Calculated properties

the InGaO$_3$(10$\bar{1}$2)/SrTe(100) heterojunction was studied in r²SCAN+rVV10 with HSE06 band edges, where its VBM of InGaO$_3$ relative to SrTe equals -3.24 eV and its CBM of InGaO$_3$ relative to SrTe equals -2.14 eV.
Within r²SCAN+rVV10 with HSE06 band edges, the CaH$_2$(001)/Ge(111) heterojunction is found to have a VBM of CaH$_2$ relative to Ge of -1.58 eV and a CBM of CaH$_2$ relative to Ge of 1.88 eV.
Within r²SCAN+rVV10 with HSE06 band edges, Sb(0001) on LiCl(110) (rock salt structure) is found to have an n-type Schottky barrier height of 4.11 eV.
Within r²SCAN with HSE06 band edges, the interface between ScSi and Si(111), with P segregated at the interface (remark: this method failed a lab check: a barrier's change on adding atoms) is found to have an n-type Schottky barrier height of 0.339 eV and a p-type Schottky barrier height of 0.780 eV.
Within r²SCAN+rVV10, TiO$_2$(110) [P4$_2$/mnm] with an AgGaSe$_2$(101) overlayer is found to have a work of interfacial separation of 0.598 J m⁻², a shortest interatomic distance across the interface of 1.94 angstrom and an interface dipole of 0.600 eV.
Within r2SCAN, a film of Nb$_3$Al on a-Al$_2$O$_3$ (remark: a learned potential made the glass) is found to have a work function Φ of the detached electrode of 3.89 eV and a rigid work of separation of 1.98 J m⁻².
triclinic Hf$_3$SnO$_8$ (P$\bar{1}$, triclinic) was studied in HSE06, where its calculated band gap equals 5.0 eV.
RbCl(100) with a hexagonal C(0001) overlayer was studied in r²SCAN+rVV10 (remark: this method failed a lab check: work of separation), where its work of interfacial separation equals 0.220 J m⁻².
Within r²SCAN+rVV10 with HSE06 band edges, Sr$_3$P$_2$O$_8$(0001) covered by MoP(0001) (remark: this method failed a lab check: a barrier's change between two metals on one substrate) is found to have an n-type Schottky barrier height of 2.78 eV and a p-type Schottky barrier height of 4.75 eV.
tetragonal ordered Ba$_3$Sb$_{0.5}$P$_{1.5}$ (I$\bar{4}$2d, tetragonal) was studied in derived from HSE06 and from an estimate of the branch point (r²SCAN+rVV10), where its shifted branch-point energy relative to the conduction band minimum equals 0.071 eV.
Within r²SCAN with hybrid band edges, amorphous GaYO3 on 4H-SiC (remark: a learned potential made the glass; this method failed a lab check: barrier for electrons) is found to have a CBM of GaYO$_3$ relative to 4H-SiC of -0.238 eV.
Within r²SCAN+rVV10, Ga$_2$Se$_3$(010) with a GeSe(001) overlayer is found to have a work of interfacial separation of 0.435 J m⁻², a shortest interatomic distance across the interface of 2.57 angstrom and an interface dipole of -0.394 eV.